Simulation summary

According to optB88-vdW//rev-vdW-DF2, the surface reaction HCOO_ads → CO2_ads + H_ads on single-crystal Rh(100) (remark: the same calculation in rev-vdW-DF2 missed its lab check) has an activation barrier from the adsorbed reactant of 0.71 eV.
At the RPBE//rev-vdW-DF2 level, SiH4(ads) → SiH3(ads) + H(ads) on TaSi2(10-12) (Si termination, Cl precoverage 9.2 nm⁻²) (1.53 nm² of surface per periodic cell) (remark: the surface itself rearranges; an adsorbed state may be short-lived; the layer has a lower arrangement that the search missed; the layer rearranges into a higher form than its reference, and a lower one may exist; may include a further rebuilding of the surface; the layer is metastable; the reactant is unbound in this method, so this means little; the top lies below the separated reactants or products) shows an activation barrier from the adsorbed reactant of 1.64 eV.
At the rev-vdW-DF2 level, the reaction N2H4* → 2 NH2* on Ru(10-15) precovered with 1.2 dmpd per nm² (1.69 nm² cell, dmpd: 2,4-dimethylpentadienyl) (remark: this method missed its lab check on clean surfaces' barriers) shows an activation barrier from the adsorbed reactant of 0.40 eV and a reverse activation barrier from the separately adsorbed products of 2.82 eV.
According to optB88-vdW//rev-vdW-DF2, the reaction Al(CH3CH(CH2)CH3)2(iPr-amd)* → Al(CH3CH(CH2)CH3)2* + iPr-amd* on Al-terminated NiAl(100) (iPr-amd: N,N'-diisopropylacetamidinate) (remark: the same calculation in rev-vdW-DF2 missed its lab check) has an activation barrier from the adsorbed reactant of 0.16 eV and an energy of the transition state relative to the gas-phase reactant of -2.06 eV.
According to RPBE//rev-vdW-DF2, the reaction HCOOH* → HCO* + OH* on Mo(110) precovered with 2.7 N(CH3)2 per nm² (1.12 nm² cell) has an activation barrier from the adsorbed reactant of 0.16 eV, a reverse activation barrier from the separately adsorbed products of 1.69 eV and an energy of the transition state less that on the clean surface, both relative to the gas of 0.18 eV.
According to RPBE//rev-vdW-DF2, the reaction CH3CH2CH3* → CH3CHCH3* + H* on W(110) (remark: the reactant is unbound in this method, so this means little) has an activation barrier from the adsorbed reactant of 0.86 eV.
At the optB88-vdW//rev-vdW-DF2 level, the reaction Al(dmap)Cl* → AlCl* + dmap* on Al/Cu-terminated η2-CuAl(001) (axes b < c < a) (dmap: 1-dimethylamino-2-propoxide) (remark: the same calculation in rev-vdW-DF2 missed its lab check; DFT didn't follow the whole path) shows an activation barrier from the adsorbed reactant of 1.31 eV.
According to optB88-vdW//rev-vdW-DF2, the reaction Al(N(CH3)2)Cl* → Al(N(CH3)2)* + Cl* on Al/Ru-terminated RuAl(110) (remark: the same calculation in rev-vdW-DF2 missed its lab check; the top lies below the separated reactants or products) has an activation barrier from the adsorbed reactant of 0.29 eV.
According to RPBE//rev-vdW-DF2, the reaction CO* → C* + O* on Si-terminated NiSi2(111) precovered with 15.6 Si per nm² (1.15 nm² of surface per periodic cell) (remark: the barrier may be too high, as the path starts above the reactants' lowest state; the surface itself rearranges) has an activation barrier from the adsorbed reactant of 1.55 eV and an energy of the transition state relative to the gas-phase reactant of 1.65 eV.
At the optB88-vdW//rev-vdW-DF2 level, the reaction Cu(acac)2* → Cu(CH3C(O)CHC(CH2)O)(acac)* + H* on Al-terminated θ-CuAl2(001) precovered with 1.6 CH3CH(CH2)CH3 per nm² (1.83 nm² cell, acac: acetylacetonate) (remark: the same calculation in rev-vdW-DF2 missed its lab check on clean surfaces' barriers; the surface itself rearranges; a bond is so stretched that an adsorbate may be little more than its pieces; the layer rearranges into a lower form than its reference; an adsorbed state may be short-lived; it may split as it lands; counts from the reactant's rearranged layer) shows an activation barrier from the adsorbed reactant of 1.01 eV.
At the rev-vdW-DF2 level, the decomposition of SiI* to I* and Si* on Si-terminated HfSi(210) (b < c < a) (remark: this method missed its lab check) shows an activation barrier from the adsorbed reactant of 0.09 eV.
At the r²SCAN+rVV10//rev-vdW-DF2 level, the reaction Ni(CH2CHCH2)2* → Ni(CH2CHCH2)(CH2CHCH)* + H* on Ni-terminated δ-Ni2Si(100) (axes b < a < c) precovered with 13.4 Si per nm² (1.05 nm² cell) (remark: the same calculation in rev-vdW-DF2 missed its lab check on clean surfaces' barriers; the surface itself rearranges) shows an activation barrier from the adsorbed reactant of 1.41 eV and an energy of the transition state relative to the gas-phase reactant of -2.11 eV.
According to optB88-vdW//rev-vdW-DF2, the reaction Ni(dmap)2* → Ni(dmap)* + dmap* on Ni/Si-terminated NiSi(111) precovered with 3.9 CH3 per nm² (1.54 nm² cell, dmap: 1-dimethylamino-2-propoxide) (remark: the same calculation in rev-vdW-DF2 missed its lab check on clean surfaces' barriers; a bond is so stretched that an adsorbate may be little more than its pieces; the barrier may be far too high, as the path may not begin at the reactant's lowest pose; the saddle has no imaginary mode on a rigid slab; the layer rearranges into a higher form than its reference, and a lower one may exist; DFT didn't follow the whole path) has an activation barrier from the adsorbed reactant of 2.02 eV.
At the optB88-vdW//rev-vdW-DF2 level, the reaction C2H5* → C2H4* + H* on Al-terminated D023-ZrAl3(110) (remark: the same calculation in rev-vdW-DF2 missed its lab check) shows an activation barrier from the adsorbed reactant of 1.28 eV.
According to RPBE//rev-vdW-DF2, the reaction AlH(CH3)2* → Al(CH3)2* + H* on Al/Sc-terminated Al3Sc(111) precovered with 2.5 (MeCp) per nm² (2.03 nm² of surface per periodic cell) (remark: the surface itself rearranges; the layer rearranges into a higher form than its reference, and a lower one may exist; may include a further rebuilding of the surface) has an activation barrier from the adsorbed reactant of 0.12 eV, a reverse activation barrier from the separately adsorbed products of 0.29 eV and an energy of the transition state relative to the gas-phase reactant of 0.17 eV.
According to rev-vdW-DF2, Si2Cl6* → 2 SiCl3* on Cl-precovered, Si-terminated NbSi2(10-12) (7.8 Cl nm⁻²) (1.53 nm² of surface per periodic cell) (remark: this method missed its lab check on clean surfaces' barriers; the surface itself rearranges; the layer rearranges into a lower form than its reference; counts from the reactant's rearranged layer; the top may be too high, as its layer is in a higher form than the reactant's; only an estimate, as no saddle converged) has an activation barrier from the adsorbed reactant of 4.23 eV.
At the r²SCAN+rVV10//rev-vdW-DF2 level, the reaction CH3OH* → CH3* + OH* on Ir(211) precovered with 1.6 (EtCp) per nm² (1.82 nm² of surface per periodic cell) (remark: the same calculation in rev-vdW-DF2 missed its lab check on clean surfaces' barriers) shows an activation barrier from the adsorbed reactant of 1.51 eV, a reverse activation barrier from the separately adsorbed products of 2.86 eV and an energy of the transition state relative to the gas-phase reactant of 0.56 eV.
At the optB88-vdW//rev-vdW-DF2 level, the reaction CoCp(CO)2* → Co(cyclo[CCHCHCHCH])(CO)2* + H* on Si-terminated CoSi2(111) precovered with 6.1 I per nm² (1.49 nm² of surface per periodic cell) (remark: the same calculation in rev-vdW-DF2 missed its lab check on clean surfaces' barriers; the layer rearranges into a higher form than its reference, and a lower one may exist; the search may have missed a lower arrangement of the layer) shows an activation barrier from the adsorbed reactant of 2.22 eV and an energy of the transition state relative to the gas-phase reactant of 1.54 eV.
According to r²SCAN+rVV10//rev-vdW-DF2, the reaction CH4* → CH3* + H* on Al-terminated γ-TiAl(110) precovered with 4.4 Al(CH3) per nm² (1.37 nm² of surface per periodic cell) (remark: the same calculation in rev-vdW-DF2 missed its lab check on clean surfaces' barriers; the slab's lower magnetic state isn't used) has an activation barrier from the adsorbed reactant of 1.89 eV, a reverse activation barrier from the separately adsorbed products of 1.25 eV, an energy of the transition state relative to the gas-phase reactant of 1.74 eV and an energy of the transition state less that on the clean surface, both relative to the gas of 0.33 eV.
According to optB88-vdW//rev-vdW-DF2, Al(CH3)2Cl(ads) → Al(CH3)2(ads) + Cl(ads) on Al3Ti(110) (Al termination, F precoverage 15.0 nm⁻²) (1.4 nm² of surface per periodic cell) (remark: the same calculation in rev-vdW-DF2 missed its lab check on clean surfaces' barriers; the surface itself rearranges; the layer rearranges into a higher form than its reference, and a lower one may exist; the layer has a lower arrangement that the search missed; may include a further rebuilding of the surface; only an estimate, as no saddle converged) has an activation barrier from the adsorbed reactant of 0.00 eV.
At the optB88-vdW//rev-vdW-DF2 level, Si3H8* → SiH3SiHSiH3* + H* on Si-terminated C54-TiSi2(111) with preadsorbed CH3CH(CH3)O at 4.4 nm⁻² (1.36 nm² of surface per periodic cell) (remark: the same calculation in rev-vdW-DF2 missed its lab check on clean surfaces' barriers; the surface itself rearranges; the layer rearranges into a lower form than its reference; an adsorbed state may be short-lived; it may split as it lands; the layer has a lower arrangement that the search missed; counts from the reactant's rearranged layer; the top may be too high, as its layer is in a higher form than the reactant's; the search may have missed a lower arrangement of the layer) shows an activation barrier from the adsorbed reactant of 2.22 eV.
According to RPBE//rev-vdW-DF2, elimination of one CH3CH(CH2)CH3 ligand from surface-bound Al(CH3CH(CH2)CH3)2(cyclopentadienyl), leaving Al(CH3CH(CH2)CH3)(cyclopentadienyl)* and CH3CH(CH2)CH3* on the Al-terminated (10-11) face of Ni2Al3 (remark: an adsorbate's ring lies on the surface, and has nearly left its metal) has an activation barrier from the adsorbed reactant of 0.42 eV.
According to RPBE//rev-vdW-DF2, Hf(NH2)F* dissociation to Hf(NH2)* + F* on the HfN(100) surface exposing both Hf and N has an activation barrier from the adsorbed reactant of 1.63 eV.
At the RPBE//rev-vdW-DF2 level, the splitting of surface-bound C2H2 into surface-bound CHC and one hydrogen adatom on the molybdenum/silicon-terminated (110) face of tetragonal MoSi2 shows an activation barrier from the adsorbed reactant of 1.96 eV and an energy of the transition state relative to the gas-phase reactant of -0.44 eV.